When RuSi in Pm-3m (in tension along [211], other stresses relaxed) is calculated with DFT (PBEsol) (remark: not checked against measurements; in r2SCAN an instability sets in before the peak), the ε$_{eng}$ at peak tensile stress is 22.5 %.

When an I atom (in a molecule with no bond to the surface; bonded to 5 F) of intact adsorbed IF5 on α-cristobalite SiO2(101) with 4.9 single silanols per nm² (coverage 0.61 per nm²) is calculated with HSE06 ΔSCF on r2SCAN+rVV10 geometries (remark: its lab check passed, but had no case like this), the I 3d5/2 BE (vs. E$_{vac}$ of the adsorbate-free surface, one-point calibration to experiment) is 632.55 eV.